Calculated properties

PBEsol on HSE06 geometries predicts that Br on O's site in bixbyite In2O3 (Ia-3) (charge +2, spin 1/2, about C1 symmetry, nucleus: In with 6 O at 2.13 to 2.28 Å, 2.28 Å from the atom with the most spin) (remark: the isotropic part lacks core polarization) has a Fermi contact hyperfine parameter a of ¹¹⁵In of -56.4 MHz and an anisotropic ¹¹⁵In hyperfine interaction constant b (A∥ = a + 2b) of -1.59 MHz.

DD-PBE0 on HSE06 geometries gives the C-C pair (CP–CP) in zincblende InP (charge +1, spin 1/2, about Cs symmetry, nucleus: In with 1 C at 2.35 Å, 2 P at 2.61 Å and 1 In at 3.08 Å, 3.75 Å from the atom with the most spin) (remark: this charge is never the stable one; the isotropic part lacks core polarization) a Fermi contact hyperfine parameter a of ¹¹⁵In of 910 MHz and an anisotropic ¹¹⁵In hyperfine interaction constant b (A∥ = a + 2b) of 26.6 MHz.

r2SCAN on HSE06 geometries predicts that Sn on In's site next to a vacancy of In in InGaZnO4 (P2/m) (Ga and Zn ordered in rows, charge -1, spin 1/2, on the In site with 6 O at a mean 2.19 Å and the In site with 6 O at a mean 2.19 Å, about C1 symmetry, nucleus: In with 6 O at 2.11 to 2.27 Å, 3.98 Å from the atom with the most spin) (remark: the isotropic part lacks core polarization) has a Fermi contact hyperfine parameter a of ¹¹⁵In of -8.38 MHz and an anisotropic ¹¹⁵In hyperfine interaction constant b (A∥ = a + 2b) of 0.21 MHz.